{"formula": "cubic zirconium mononitride", "case": "(110)-oriented surface, 19.3 Å film", "xc": "PBE", "remark": "doubtful: it includes the strain energy of another functional's geometry", "surface energy [J/m²]": 2.63}
{"formula": "VTiCN", "sg": "R3m", "case": "Hf_Ti defect, 1 in 7", "xc": "AM05", "density of states within about 0.4 eV of the Fermi level [states/eV per atom]": 0.423}
{"formula": "Cs2Pb2Br3Cl3", "sg": "Fmmm", "xc": "PBEsol", "volume [Å³ per atom]": 37.8}
{"formula": "wurtzite magnesium telluride", "sg": "P63mc", "case": "(10-10)-oriented surface, 16.0 Å film", "xc": "PET-OMAD-S (machine-learned potential)", "surface energy [J/m²]": 0.31}
{"formula": "CrB-type calcium monosilicide", "case": "(001)-oriented surface, 11.7 Å film", "xc": "PBEsol", "remark": "doubtful: it includes the strain energy of another functional's geometry", "surface energy [J/m²]": 0.91}
{"formula": "HfV2TiO8", "sg": "Pmmm", "xc": "MACE-MPA-0 (machine-learned potential)", "volume [Å³ per atom]": 11.1}
{"formula": "orthorhombic perovskite strontium zirconium oxide", "sg": "Pnma", "case": "(001)-oriented surface, 5.8 Å film", "xc": "r2SCAN", "electron affinity [eV]": 1.67}
{"formula": "rock-salt lead sulphide", "case": "(001)-oriented surface, 11.8 Å film", "xc": "PET-OMat-S (machine-learned potential)", "surface energy [J/m²]": 0.13}
{"formula": "Zn4TeS3", "sg": "P-43m", "xc": "MACE-MPA-0 (machine-learned potential)", "volume [Å³ per atom]": 22.6}
{"formula": "PtSe2", "case": "sheet", "xc": "PBEsol", "ionization potential [eV]": 5.75}
{"formula": "Ge2Si", "sg": "P-1", "case": "neutral V_Ge defect (site 2 of 4), 24-atom cell, Ge-rich", "xc": "PBE", "defect formation energy [eV]": 2.40}
{"formula": "SnGeBi4Te8", "sg": "P-1", "xc": "rVV10", "mean electron mass [electron masses]": 0.12}
{"formula": "Mg4HfTiO8", "sg": "P2221", "case": "neutral V_O defect (site 2 of 4), 28-atom cell, from the pure elements", "xc": "PBEsol", "defect formation energy [eV]": 6.46}
{"formula": "BiGaO3", "sg": "R3c", "xc": "PBE+D3(BJ)", "energy of formation [eV per atom]": -1.60}
{"formula": "In2AlNAs2", "sg": "Imm2", "case": "(100) surface, 3.8 Å film", "xc": "PBEsol", "ionization potential [eV]": 4.92}
{"formula": "Hf7ZrC8", "sg": "P4/mmm", "case": "neutral C vacancy (site 3 of 4), 32-atom cell, from the pure elements", "xc": "PBE", "defect formation energy [eV]": 1.45}
{"formula": "Zn3CdAs8", "sg": "C222", "xc": "PET-OMat-S (machine-learned potential)", "shear modulus (Hill average) [GPa]": 21.37, "Young's modulus (Hill average) [GPa]": 54.02, "highest zone-centre vibration of the computed cell [cm⁻¹]": 250.3, "energy of mixing from CdAs2 and ZnAs2 in the I4122 structure [meV/atom]": 2.723, "Poisson's ratio (Hill average)": 0.264, "longitudinal speed of sound in a polycrystal [km/s]": 3.521}
{"formula": "WMoSe4", "sg": "P-6m2", "case": "V substituting for Mo, under -1.2% of biaxial strain in the (0001) plane, 1 in 4", "xc": "PBE+D3(BJ)", "lattice constant a [Å]": 3.240, "lattice constant c [Å]": 12.70, "mean distance from the doped site to its 6 nearest neighbours [Å]": 2.470, "change in volume per atom [%]": -0.974}
{"formula": "CaCdS2O8", "sg": "Amm2", "case": "(010) surface, 10.4 Å film", "xc": "PBEsol", "ionization potential [eV]": 7.59}
{"formula": "Zr3PtS8", "sg": "R-3m", "case": "neutral Pt-on-Zr antisite, 24-atom cell", "xc": "r2SCAN+rVV10", "theoretical widest gap near the Fermi level [eV]": 0.736, "theoretical gap between filled and empty levels [eV]": 0.736}
{"formula": "α-cristobalite silicon dioxide", "sg": "P43212", "case": "(001)-oriented surface, 5.3 Å film", "xc": "PBE", "ionization potential [eV]": 7.95, "expt.": "SiO2 (amorphous): ionisation energy = 9.4 eV"}
{"formula": "Sn4Se5S3", "sg": "Cm", "case": "sheet, 1 layer", "xc": "PBE+D3", "remark": "doubtful", "electron affinity [eV]": 5.35}
{"formula": "Ta2Nb2V2C5N", "sg": "Pm", "xc": "PBE", "theoretical band gap [eV]": 0.00}
{"formula": "HfZr2N4", "sg": "I-42d", "xc": "PBE", "volume [Å³ per atom]": 15.9}